Simulation summary

[MACE-MPA-0 (machine-learned potential)] rubidium cadmium hydride (Rb3CdH5) [I4/mcm, #140]: energy of formation = -0.23 eV per atom
[PBEsol] ruthenium tungsten oxide (Ru3WO8) [Immm, #71]: energy of formation = -1.38 eV per atom
[r²SCAN] Hf-Ti-Mo-Ag compound HfTiMoAg [P4mm, #99]: energy of formation = -0.09 eV per atom
[PET-MAD-S 1.6+D3(BJ) (machine-learned potential)] Ga3P2Sb [P-4m2, #115]: energy of formation = -0.36 eV per atom
[r²SCAN+SOC] Ti3C2V [P63/mmc]: energy of formation = -0.62 eV per atom
[BEEF-vdW] Fe6MnPdB4 [Amm2]: energy of formation = -0.21 eV per atom
[r²SCAN+D3(BJ)] yttrium aluminum gallium nitride (Y4AlGaN6) [C2/m, #12]: energy of formation = -1.45 eV per atom
[r²SCAN+rVV10] Ni-Ag-Sn compound Ni3Ag3Sn2 [P-6m2, #187]: energy of formation = 0.11 eV per atom
[HSE06] Sc-Ti-Fe-Re compound ScTiFe2Re2 [Imm2, #44] (remark: doubtful: it includes the strain energy of another functional's geometry): energy of formation = -0.20 eV per atom
[r²SCAN+rVV10] potassium thallium germanide (KTlGe) [P-6m2, #187]: energy of formation = -0.07 eV per atom
[LDA] Sc-Ru-Pt compound Sc3Ru2Pt [P4/mmm, #123]: energy of formation = -0.83 eV per atom
[PET-OMAD-S (machine-learned potential)] Ir-Ga compound IrGa2 [Fm-3m, #225]: energy of formation = -0.32 eV per atom